Compound	Space group	System	Functional	Result
kotulskite (PdTe)	P6₃/mmc	+1.2% biaxial strain in the (10-10) plane	LDA	electronic DOS in a window of about ±0.2 eV centered on the Fermi energy 0.501 states/eV per atom; mean Fermi velocity ⟨vF⟩ 5.880 10⁵ m/s; energy relative to the unstrained structure 2.315 meV/atom; average of the two in-plane principal stresses (tension taken as positive) 1.458 GPa
Pd2In3	P-3m1	-	r2SCAN	electronic DOS in a window of about ±0.2 eV centered on the Fermi energy 0.269 states/eV per atom
rhombohedral MgTi₂C	R3̄m	-	PBEsol	electronic DOS in a window of about ±0.2 eV centered on the Fermi energy 0.550 states/eV per atom; mean Fermi velocity ⟨vF⟩ 2.568 10⁵ m/s; ħω_p (directional average) 2.791 eV; c-axis Drude plasma frequency 2.439 eV; ⟨ρλ⟩ (orientational average) 21.42 10⁻¹⁶ Ω m²; product of resistivity and electron mean free path in the ab plane 18.88 10⁻¹⁶ Ω m²
cubic ScAu₅	F4̄3m	-	HSEsol	electronic DOS in a window of about ±0.2 eV centered on the Fermi energy 0.516 states/eV per atom
hexagonal Sn₂CGe	P6₃mc	-3.6% biaxial strain in the (10-10) plane, other dimensions held	OFR2	electronic DOS in a window of about ±0.2 eV centered on the Fermi energy 0.166 states/eV per atom
cubic ScAgCuIn	F4̄3m	+2% biaxial strain in the (001) plane	r2SCAN+SOC	electronic DOS in a window of about ±0.2 eV centered on the Fermi energy 0.361 states/eV per atom; mean Fermi velocity ⟨vF⟩ 6.134 10⁵ m/s; energy relative to the unstrained structure 3.576 meV/atom; average of the two in-plane principal stresses (tension taken as positive) 1.586 GPa
tetragonal Ta₂WMo₂	I4mm	-	optB88-vdW	electronic DOS in a window of about ±0.2 eV centered on the Fermi energy 0.512 states/eV per atom
trigonal PtTe₂	P3̄m1	-	LDA	electronic DOS in a window of about ±0.2 eV centered on the Fermi energy 0.428 states/eV per atom; mean Fermi velocity ⟨vF⟩ 6.018 10⁵ m/s
cubic BaPt₄Cd	F4̄3m	-2% biaxial strain in the (001) plane	r2SCAN+SOC	electronic DOS in a window of about ±0.2 eV centered on the Fermi energy 0.733 states/eV per atom; energy relative to the unstrained structure 9.028 meV/atom; average of the two in-plane principal stresses (tension taken as positive) -3.841 GPa
tetragonal NbPt₂	I4/mmm	-	BLYP	electronic DOS in a window of about ±0.2 eV centered on the Fermi energy 0.522 states/eV per atom; mean Fermi velocity ⟨vF⟩ 4.431 10⁵ m/s
Cu3Au-type Ni₃Sn	-	+3% biaxial strain in the (001) plane, other dimensions held	revTPSS	electronic DOS in a window of about ±0.2 eV centered on the Fermi energy 0.710 states/eV per atom; mean Fermi velocity ⟨vF⟩ 1.453 10⁵ m/s; energy relative to the unstrained structure 27.30 meV/atom; average of the two in-plane principal stresses (tension taken as positive) 11.14 GPa
hexagonal TaS	P6₃/mmc	-	HSEsol	electronic DOS in a window of about ±0.2 eV centered on the Fermi energy 0.462 states/eV per atom; mean Fermi velocity ⟨vF⟩ 7.675 10⁵ m/s